A (100) film of Pt4NiCu5 (about 13 Å thick (on the ordered crystal's own axes)) was studied in BLYP, where its total magnetic moment per atom equals 0.10 μ_B/atom.

Within r2SCAN meta-GGA, MnFe3Sn2F12 (C2) is found to have a total magnetic moment per atom of 0.94 μ_B/atom.

Within HSE06 hybrid DFT, the LaRuCo₂(112̄0) surface (R3m) (slab thickness = 8.3 Å) is found to have a total magnetic moment per atom of 1.16 μ_B/atom.

Within WC, the LaCoSb₂(100) surface (P4/nmm) (slab thickness = 4.3 Å) is found to have a total magnetic moment per atom of 0.00 μ_B/atom.

Within AM05, the HfV₂O₆(110) surface (C2/m) (slab thickness = 6.5 Å) is found to have a total magnetic moment per atom of 0.22 μ_B/atom.

A two-dimensional (2D) nanosheet of Zr₂VTe₆ (C2/m) (2L) was studied in HSE06+D3(BJ), where its total magnetic moment per atom equals 0.20 μ_B/atom.

MnCuGa (P-6m2) was studied in AM05, where its total magnetic moment per atom equals 0.95 μ_B/atom.

Within vdW-DF-cx, a two-dimensional (2D) nanosheet of KOsOBr₄ (C2/m) (2L) (remark: doubtful) is found to have a total magnetic moment per atom of 0.00 μ_B/atom.